DFT results

monoclinic Mg₂CdSc₆In₃ (C2/m) by HSE06 -> bulk modulus 66 GPa
tetragonal Pb₃O₄ by PBEsol -> formation energy -1.07 eV per atom; vs experiment: formation enthalpy = -734.7 kJ/mol (tetragonal, 298 K)
triclinic Rb₂AgAsS₄ (P1̄), neutral V_{Ag}, 32-atom cell, chemical potentials of the pure elements by HSE06 (remark: doubtful: it includes the strain energy of another functional's geometry) -> formation energy 1.78 eV
tetragonal BaSr₂Sc₂O₆ (I4/mmm), Bi_{Sr}, 1 in every 6 substituted by r²SCAN+D3(BJ) (remark: doubtful) -> computed widest gap near the Fermi level 2.275 eV
LaMn2GeSi (I4mm) by r2SCAN -> density of states within about 0.4 eV of the Fermi level 0.719 states/eV per atom, spin polarisation near the Fermi level -13.23 %, largest spin moment on one atom 3.423 μB
hexagonal CeIrAlH₂ (P6₃/mmc) by r2SCAN -> density of states within about 0.4 eV of the Fermi level 0.931 states/eV per atom, spin polarisation near the Fermi level 56.78 %, largest spin moment on one atom 0.860 μB
ScGeSe (P4/nmm), Y substituting for Sc, 25% Y by r2SCAN -> lattice constant a 3.747 Å, lattice constant c 8.722 Å, mean distance from the doped site to its 9 nearest neighbours 2.969 Å, change in volume per atom 4.011 %
hexagonal HfTaB₄ (112̄0) (P6/mmm), 4.7 Å thick by SevenNet-l3i5 (machine-learned potential) -> surface energy 2.37 J/m²
trigonal In₂AlAsSb₂ (P3m1), neutral Al_{Sb} (site 3 of 4), 36-atom cell, chemical potentials of the pure elements by r²SCAN+SOC (remark: doubtful: it includes the strain energy of another functional's geometry) -> formation energy 2.39 eV
Al5GaSi6P6 (Cm) by PET-OMat-S (machine-learned potential) -> longitudinal speed of sound in a polycrystal 7.781 km/s, transverse speed of sound in a polycrystal 4.529 km/s, elastic Debye temperature 544.0 K
stannite Cu₂ZnSnS₄ by LDA -> computed gap between filled and empty levels 0.134 eV
orthorhombic La₅IrGa₂ (100) (Pbam), 7.9 Å thick by HSE12s (remark: doubtful: it includes the strain energy of another functional's geometry) -> surface energy 0.70 J/m²
perovskite SrFeO₃, Hf_{Sr}, 1 in every 7 substituted by PBEsol+DMFT -> largest lasting moment of a d shell in the paramagnet 4.163 μB, largest instantaneous moment of a d shell 4.265 μB
SrAg2Te2 (C2/c), (001) surface, 13.5 Å film by LDA -> ionization energy 4.63 eV
monoclinic Ru₂RhCo₄ (Cm) by MVS -> magnetic moment 1.20 μB per atom
tetragonal GdB₄ (P4/mbm), Zr_{Gd}, 1 in every 8 substituted by r2SCAN -> density of states within about 0.4 eV of the Fermi level 0.125 states/eV per atom, spin polarisation near the Fermi level -14.34 %, net spin moment of the cell 48.86 μB, largest spin moment on one atom 7.002 μB
hexagonal Ni₆InSn (P6̄m2), neutral Cᵢ, 24-atom cell, chemical potentials of the pure elements by HSE06 (remark: doubtful: it includes the strain energy of another functional's geometry) -> formation energy -0.31 eV
GeSi7C7Sn (Cm), neutral Si vacancy (site 4 of 7), 48-atom cell by optB88-vdW -> density of states within about 0.4 eV of the Fermi level 0.104 states/eV per atom
tetragonal ordered PbSe₀.₄Te₀.₆ (I4/mmm) by r2SCAN -> computed band gap 0.75 eV
monoclinic V₂CrS₆ (C2/m) by GAM (remark: doubtful: it includes the strain energy of another functional's geometry) -> formation energy -0.34 eV per atom
tetragonal Ba₂Au₃Sn₄As (P4̄m2), neutral As_{Sn} (site 3 of 3), simulation box of 30 atoms by r2SCAN -> mean outward shift of the defect site's first shell of neighbours -0.055 Å, largest shift of a host atom 0.155 Å
Ga4NP3 (Cm) by r2SCAN -> lattice constant a 12.24 Å, lattice constant b 3.696 Å, lattice constant c 12.73 Å
tetragonal Zr₃Pd₂In (P4/mmm), neutral Pd_{In}, simulation box of 24 atoms by MS-PBEl -> density of states within about 0.4 eV of the Fermi level 0.993 states/eV per atom
rhombohedral Ag₂CuAl₄ (R3m), In_{Al} (next to 3 Ag, 6 Al and 3 Cu), 1 in every 16 substituted by PBEsol -> density of states within about 0.4 eV of the Fermi level 0.344 states/eV per atom
tetragonal Sc₄HfPd₅ (101) (P4/mmm), 12.8 Å thick by vdW-DF -> density of states within about 0.2 eV of the Fermi level 0.790 states/eV per atom
monoclinic Mg₈Au₂Cu₄AlGa (P2/m) by r2SCAN -> density of states within about 0.4 eV of the Fermi level 0.275 states/eV per atom
orthorhombic La₃SnSb₂ (Immm) by HSE06 -> computed band gap 0.00 eV
tetragonal NaCd₂InS₄ (100) (I4̄2m), 6.0 Å thick by LDA -> electron affinity 4.13 eV
monoclinic Ba₂Hf₂ZrO₈ (C2/m) by r2SCAN -> formation energy -3.65 eV per atom
Rh3NiGa2 (P-3m1) by r2SCAN -> formation energy -0.54 eV per atom
monoclinic Sr₂SI₂ (C2/m) by PET-OMAD-S+D3(BJ) (machine-learned potential) -> bulk modulus 24 GPa
monoclinic Fr₂Se₃ (Cc), neutral Oᵢ, 30-atom cell, Se-rich growth conditions by PBEsol -> formation energy -1.23 eV